Within DFT-r2SCAN, Ca2Pt4Ga3As (P-4m2) is found to have a stiffness coefficient c<sub>11</sub> of 149 GPa, a stiffness coefficient c<sub>12</sub> of 85.8 GPa, a stiffness coefficient c<sub>13</sub> of 114 GPa, a stiffness coefficient c<sub>33</sub> of 164 GPa, a stiffness coefficient c<sub>44</sub> of 41.7 GPa and a stiffness coefficient c<sub>66</sub> of 29.9 GPa. SbN<sub>2</sub>Te<sub>2</sub> (C2/m, no. 12) was studied in r2SCAN+rVV10, where its stiffness coefficient c<sub>44</sub> equals 4.0 GPa, its stiffness coefficient c<sub>55</sub> equals 1.9 GPa, its stiffness coefficient c<sub>66</sub> equals 11.6 GPa, its stiffness coefficient c<sub>15</sub> equals 1.1 GPa, its stiffness coefficient c<sub>25</sub> equals -1.2 GPa and its stiffness coefficient c<sub>35</sub> equals 0.2 GPa. Zn<sub>2</sub>FeTa<sub>2</sub>O<sub>8</sub> (C2/c, no. 15) was studied in r2SCAN+U, where its stiffness coefficient c<sub>44</sub> equals 67.4 GPa, its stiffness coefficient c<sub>55</sub> equals 43.8 GPa, its stiffness coefficient c<sub>66</sub> equals 30.6 GPa, its stiffness coefficient c<sub>15</sub> equals -7.7 GPa, its stiffness coefficient c<sub>25</sub> equals -3.5 GPa and its stiffness coefficient c<sub>35</sub> equals -9.2 GPa. Within DFT-r2SCAN, Ti<sub>6</sub>MnP<sub>2</sub> (P-62m, no. 189) is found to have a stiffness coefficient c<sub>11</sub> of 273 GPa, a stiffness coefficient c<sub>12</sub> of 103 GPa, a stiffness coefficient c<sub>13</sub> of 91.1 GPa, a stiffness coefficient c<sub>33</sub> of 188 GPa and a stiffness coefficient c<sub>44</sub> of 102 GPa. Within r2SCAN+U, CsFe(SO<sub>4</sub>)<sub>2</sub> (P-3, no. 147) is found to have a stiffness coefficient c<sub>15</sub> of -0.8 GPa. Within r2SCAN+rVV10, PdO<sub>2</sub> (Cmce, no. 64) (remark: elastically unstable) is found to have a stiffness coefficient c<sub>11</sub> of 335 GPa, a stiffness coefficient c<sub>12</sub> of 91.7 GPa, a stiffness coefficient c<sub>13</sub> of 43.6 GPa, a stiffness coefficient c<sub>22</sub> of 311 GPa, a stiffness coefficient c<sub>23</sub> of 20.3 GPa and a stiffness coefficient c<sub>33</sub> of 51.0 GPa. V<sub>5</sub>Ga<sub>3</sub> (I-4m2, no. 119) was studied in DFT-r2SCAN, where its stiffness coefficient c<sub>11</sub> equals 212 GPa, its stiffness coefficient c<sub>12</sub> equals 182 GPa, its stiffness coefficient c<sub>13</sub> equals 126 GPa, its stiffness coefficient c<sub>33</sub> equals 251 GPa, its stiffness coefficient c<sub>44</sub> equals 84.2 GPa and its stiffness coefficient c<sub>66</sub> equals 167 GPa. V4WRh5 (Pmmm) was studied in DFT-r2SCAN, where its stiffness coefficient c<sub>11</sub> equals 476 GPa, its stiffness coefficient c<sub>12</sub> equals 184 GPa, its stiffness coefficient c<sub>13</sub> equals 90.5 GPa, its stiffness coefficient c<sub>22</sub> equals 413 GPa, its stiffness coefficient c<sub>23</sub> equals 178 GPa and its stiffness coefficient c<sub>33</sub> equals 406 GPa. Within DFT-r2SCAN, Mg2Ir3Sn (P-3m1) is found to have a stiffness coefficient c<sub>11</sub> of 330 GPa, a stiffness coefficient c<sub>12</sub> of 117 GPa, a stiffness coefficient c<sub>13</sub> of 106 GPa, a stiffness coefficient c<sub>33</sub> of 348 GPa, a stiffness coefficient c<sub>44</sub> of 90.6 GPa and a stiffness coefficient c<sub>14</sub> of -18.0 GPa. C<sub>10</sub>H<sub>13</sub>NO<sub>6</sub> (P1, no. 1) was studied in r2SCAN+rVV10, where its stiffness coefficient c<sub>44</sub> equals 4.3 GPa, its stiffness coefficient c<sub>55</sub> equals 5.0 GPa, its stiffness coefficient c<sub>66</sub> equals 10.4 GPa, its stiffness coefficient c<sub>14</sub> equals 1.2 GPa, its stiffness coefficient c<sub>15</sub> equals -0.9 GPa and its stiffness coefficient c<sub>16</sub> equals 0.3 GPa. TlMnAs<sub>3</sub>S<sub>6</sub> (P31c, no. 159) was studied in DFT-r2SCAN, where its stiffness coefficient c<sub>11</sub> equals 21.6 GPa, its stiffness coefficient c<sub>12</sub> equals 10.1 GPa, its stiffness coefficient c<sub>13</sub> equals 6.3 GPa, its stiffness coefficient c<sub>33</sub> equals 81.9 GPa, its stiffness coefficient c<sub>44</sub> equals 12.3 GPa and its stiffness coefficient c<sub>15</sub> equals 0.6 GPa. TiFe<sub>2</sub>Ni<sub>9</sub> (P4/mmm, no. 123) was studied in DFT-r2SCAN, where its stiffness coefficient c<sub>11</sub> equals 302 GPa, its stiffness coefficient c<sub>12</sub> equals 167 GPa, its stiffness coefficient c<sub>13</sub> equals 168 GPa, its stiffness coefficient c<sub>33</sub> equals 299 GPa, its stiffness coefficient c<sub>44</sub> equals 142 GPa and its stiffness coefficient c<sub>66</sub> equals 140 GPa. Within r2SCAN+U+rVV10, Mo(SO4)2 (P-1) is found to have a stiffness coefficient c<sub>45</sub> of 0.2 GPa, a stiffness coefficient c<sub>46</sub> of -0.5 GPa and a stiffness coefficient c<sub>56</sub> of 6.0 GPa. fresnoite-type Ba<sub>2</sub>VSi<sub>2</sub>O<sub>8</sub> was studied in r2SCAN+U, where its stiffness coefficient c<sub>11</sub> equals 194 GPa, its stiffness coefficient c<sub>12</sub> equals 91.1 GPa, its stiffness coefficient c<sub>13</sub> equals 49.4 GPa, its stiffness coefficient c<sub>33</sub> equals 102 GPa, its stiffness coefficient c<sub>44</sub> equals 31.8 GPa and its stiffness coefficient c<sub>66</sub> equals 70.6 GPa. Within DFT-r2SCAN, LaMg<sub>11</sub>Rh (C2/m, no. 12) is found to have a stiffness coefficient c<sub>44</sub> of 44.2 GPa, a stiffness coefficient c<sub>55</sub> of 29.2 GPa, a stiffness coefficient c<sub>66</sub> of 15.7 GPa, a stiffness coefficient c<sub>15</sub> of 3.2 GPa, a stiffness coefficient c<sub>25</sub> of -5.1 GPa and a stiffness coefficient c<sub>35</sub> of -0.1 GPa. Within r2SCAN+U, Ce(OH)<sub>2</sub>Cl (P2<sub>1</sub>/m, no. 11) is found to have a stiffness coefficient c<sub>11</sub> of 77.6 GPa, a stiffness coefficient c<sub>12</sub> of 38.9 GPa, a stiffness coefficient c<sub>13</sub> of 25.0 GPa, a stiffness coefficient c<sub>22</sub> of 129 GPa, a stiffness coefficient c<sub>23</sub> of 46.9 GPa and a stiffness coefficient c<sub>33</sub> of 91.8 GPa. Within DFT-r2SCAN, Pd<sub>4</sub>AgAu<sub>3</sub> (P2/m, no. 10) is found to have a stiffness coefficient c<sub>44</sub> of 62.6 GPa, a stiffness coefficient c<sub>55</sub> of 63.0 GPa, a stiffness coefficient c<sub>66</sub> of 26.6 GPa, a stiffness coefficient c<sub>15</sub> of 0.0 GPa, a stiffness coefficient c<sub>25</sub> of -0.3 GPa and a stiffness coefficient c<sub>35</sub> of -3.6 GPa. MgAl3 (Pm-3m) was studied in DFT-r2SCAN, where its stiffness coefficient c<sub>11</sub> equals 124 GPa, its stiffness coefficient c<sub>12</sub> equals 50.6 GPa and its stiffness coefficient c<sub>44</sub> equals 48.7 GPa. Ti4SnGeN2 (P-6m2) was studied in DFT-r2SCAN, where its stiffness coefficient c<sub>11</sub> equals 239 GPa, its stiffness coefficient c<sub>12</sub> equals 103 GPa, its stiffness coefficient c<sub>13</sub> equals 132 GPa, its stiffness coefficient c<sub>33</sub> equals 283 GPa and its stiffness coefficient c<sub>44</sub> equals 111 GPa. FeNi<sub>2</sub>Cu (I4/mmm, no. 139) was studied in DFT-r2SCAN, where its stiffness coefficient c<sub>11</sub> equals 261 GPa, its stiffness coefficient c<sub>12</sub> equals 144 GPa, its stiffness coefficient c<sub>13</sub> equals 178 GPa, its stiffness coefficient c<sub>33</sub> equals 248 GPa, its stiffness coefficient c<sub>44</sub> equals 134 GPa and its stiffness coefficient c<sub>66</sub> equals 126 GPa. Within r2SCAN+U+rVV10, TiBr2F (Immm) is found to have a stiffness coefficient c<sub>44</sub> of 10.0 GPa, a stiffness coefficient c<sub>55</sub> of 13.4 GPa and a stiffness coefficient c<sub>66</sub> of 18.8 GPa. Ba<sub>2</sub>ZnAl<sub>2</sub> (Immm, no. 71) was studied in DFT-r2SCAN (remark: elastically unstable), where its stiffness coefficient c<sub>44</sub> equals 13.6 GPa, its stiffness coefficient c<sub>55</sub> equals -0.6 GPa and its stiffness coefficient c<sub>66</sub> equals 27.0 GPa. C8H9CoNO6 (P-1) was studied in r2SCAN+rVV10, where its stiffness coefficient c<sub>44</sub> equals 17.5 GPa, its stiffness coefficient c<sub>55</sub> equals 19.6 GPa, its stiffness coefficient c<sub>66</sub> equals 11.8 GPa, its stiffness coefficient c<sub>14</sub> equals -1.9 GPa, its stiffness coefficient c<sub>15</sub> equals -0.1 GPa and its stiffness coefficient c<sub>16</sub> equals -10.3 GPa. CaLa2Ag2 (P4/mbm) was studied in DFT-r2SCAN (remark: elastically unstable), where its stiffness coefficient c<sub>11</sub> equals 43.1 GPa, its stiffness coefficient c<sub>12</sub> equals 45.5 GPa, its stiffness coefficient c<sub>13</sub> equals 36.0 GPa, its stiffness coefficient c<sub>33</sub> equals 48.5 GPa, its stiffness coefficient c<sub>44</sub> equals 14.4 GPa and its stiffness coefficient c<sub>66</sub> equals 8.2 GPa. Within DFT-r2SCAN, Sc4GeAs2Se (P2/m) is found to have a stiffness coefficient c<sub>44</sub> of 69.2 GPa, a stiffness coefficient c<sub>55</sub> of 68.7 GPa, a stiffness coefficient c<sub>66</sub> of 55.3 GPa, a stiffness coefficient c<sub>15</sub> of -18.3 GPa, a stiffness coefficient c<sub>25</sub> of 19.3 GPa and a stiffness coefficient c<sub>35</sub> of -2.4 GPa. Within DFT-r2SCAN, Zr<sub>6</sub>Si<sub>2</sub>B (P-62m, no. 189) is found to have a stiffness coefficient c<sub>11</sub> of 232 GPa, a stiffness coefficient c<sub>12</sub> of 83.4 GPa, a stiffness coefficient c<sub>13</sub> of 84.8 GPa, a stiffness coefficient c<sub>33</sub> of 217 GPa and a stiffness coefficient c<sub>44</sub> of 90.9 GPa. Within DFT-r2SCAN, Ca<sub>3</sub>SiO<sub>4</sub>Br<sub>2</sub> (P-1, no. 2) is found to have a stiffness coefficient c<sub>45</sub> of 0.0 GPa, a stiffness coefficient c<sub>46</sub> of -3.3 GPa and a stiffness coefficient c<sub>56</sub> of 0.2 GPa. Within DFT-r2SCAN, BaSr<sub>4</sub>Pt (C2/c, no. 15) is found to have a stiffness coefficient c<sub>44</sub> of 11.9 GPa, a stiffness coefficient c<sub>55</sub> of 11.5 GPa, a stiffness coefficient c<sub>66</sub> of 8.0 GPa, a stiffness coefficient c<sub>15</sub> of 0.4 GPa, a stiffness coefficient c<sub>25</sub> of 1.5 GPa and a stiffness coefficient c<sub>35</sub> of -2.6 GPa. C<sub>10</sub>H<sub>20</sub>MnO<sub>12</sub> (P-1, no. 2) was studied in r2SCAN+U+rVV10, where its stiffness coefficient c<sub>44</sub> equals 14.6 GPa, its stiffness coefficient c<sub>55</sub> equals 23.9 GPa, its stiffness coefficient c<sub>66</sub> equals 17.6 GPa, its stiffness coefficient c<sub>14</sub> equals -5.0 GPa, its stiffness coefficient c<sub>15</sub> equals 13.8 GPa and its stiffness coefficient c<sub>16</sub> equals -13.2 GPa. C<sub>9</sub>H<sub>9</sub>FN<sub>2</sub>O (P-1, no. 2) was studied in r2SCAN+rVV10, where its stiffness coefficient c<sub>24</sub> equals 20.6 GPa, its stiffness coefficient c<sub>25</sub> equals 4.2 GPa, its stiffness coefficient c<sub>26</sub> equals 4.6 GPa, its stiffness coefficient c<sub>34</sub> equals 1.7 GPa, its stiffness coefficient c<sub>35</sub> equals 1.0 GPa and its stiffness coefficient c<sub>36</sub> equals 2.2 GPa. C6H9ClCuN2O4 (P-1) was studied in r2SCAN+rVV10, where its stiffness coefficient c<sub>24</sub> equals -12.6 GPa, its stiffness coefficient c<sub>25</sub> equals 5.9 GPa, its stiffness coefficient c<sub>26</sub> equals 7.6 GPa, its stiffness coefficient c<sub>34</sub> equals -5.6 GPa, its stiffness coefficient c<sub>35</sub> equals 6.1 GPa and its stiffness coefficient c<sub>36</sub> equals -1.8 GPa. TaRu3 (Imm2) was studied in DFT-r2SCAN, where its stiffness coefficient c<sub>11</sub> equals 467 GPa, its stiffness coefficient c<sub>12</sub> equals 174 GPa, its stiffness coefficient c<sub>13</sub> equals 216 GPa, its stiffness coefficient c<sub>22</sub> equals 552 GPa, its stiffness coefficient c<sub>23</sub> equals 191 GPa and its stiffness coefficient c<sub>33</sub> equals 494 GPa.